HSE06 on r2SCAN+rVV10 geometries run on polar orthorhombic HfO2 whose cation sites are 6.25% La and 6.25% Gd, with 3.12% of the O sites vacant to compensate, cell relaxed to zero stress, single Hf28La2Gd2O62 SQS, all units switched together through Pbcm, oxygen penetrating the cation planes (remark: not checked against measurements) finished: switching barrier = 186.6 meV per formula unit
PBEsol + Kubo-Greenwood run on TaC in Fm-3m, randomly placed Ta vacancies, 5.8 per 100 lattice sites, or 12% of the Ta sites, atoms at rest, averaged over directions (remark: not checked against measurements; some light atoms bonded to each other) finished: residual resistivity = 74.3 μΩ cm, residual resistivity per defect concentration = 13 μΩ cm per % of sites
r2SCAN meta-GGA run on BN in F-43m, O on N's site next to interstitial H, charge 0, atom: B with 1 H at 1.11 Å and 3 N at 1.54 Å, 1.1 Å from the defect finished: Bader charge of B (ground state) = 2.11 e, change in the Bader charge of B (from the perfect crystal) = -0.08 e
RPBE on rescaled rev-vdW-DF2 geometries run on CsCl-type RuSi(110) slab with one Pt-for-Si substitution 2.1 Å below its Ru/Si-terminated surface (remark: the same calculation in rev-vdW-DF2 missed its lab check on pure metals) finished: substitution energy (Pt taken from solid Pt, Si returned to solid Si) = 2.24 eV, segregation energy (from the like site 4.2 Å deep, negative if this site is favored) = -0.25 eV
r2SCAN+rVV10 run on wurtzite AlN with Mg on 8.33% of the cation sites and Ti on 8.33% of the cation sites, (0001) film at +2% biaxial strain, one quasi-random Al40Mg4Ti4N48 cell (remark: this method missed its lab check) finished: optical permittivity perpendicular to c = 4.64, optical permittivity along c = 4.95
transition-state theory on rev-vdW-DF2//r2SCAN+rVV10 run on amorphous SiO2 with 4.1 Si-CH3 groups/nm², reaction MoCl5 → MoCl4* + Cl* (opening one of the surface's Si-O bonds), surface cell area 1.45 nm², p = 10 Pa (remark: this method missed its lab check on sticking probabilities; may include the release of crowding strain; one patch of a glass that a learned potential made; the product can fall back, so it assumes a further step that takes 1 s; the slab may have a lower form; with estimated vibrations) finished: log10 of the net rate per site in s⁻¹, ignoring competing reactions (150 °C) = -28.1, log10 of the net rate per site in s⁻¹, ignoring competing reactions (250 °C) = -25.2, log10 of the net rate per site in s⁻¹, ignoring competing reactions (350 °C) = -23.1, log10 of the net rate per site in s⁻¹, ignoring competing reactions (450 °C) = -21.6
PBE0-D3(BJ)/SMD//B3LYP-D4 with no outer waters and a literature proton hydration energy run on aqueous half-reaction [Cu(NCS)(H2O)5]⁺ + e⁻ ⇌ [Cu(NCS)(H2O)3] + 2 H2O, ligand, in any protonation state: thiocyanate (remark: the same calculation in ωB97M-V/SMD missed its lab check; the method's mean absolute error on like measurements is 0.38 V) finished: standard reduction potential vs SHE = 0.60 V
PBEsol + dilute-defect thermodynamics run on cubic scandium trialuminide (Al3Sc) in Pm-3m, Sc vacancy (remark: the same calculation in r2SCAN missed its lab check on diffusion in compounds) finished: effective (Arrhenius) formation energy at 300 °C (stoichiometric crystal) = 1.30 eV, effective (Arrhenius) formation energy at 300 °C (0.2 at.% excess Al) = 0.02 eV, effective (Arrhenius) formation energy at 300 °C (0.2 at.% excess Sc) = 2.54 eV